First-principles data

BaCa3Cu in Pm-3m
functional: r2SCAN
real part of the relative permittivity at 633 nm: -5.5
absorptive part ε_2 of the complex permittivity for 633 nm light: 6.6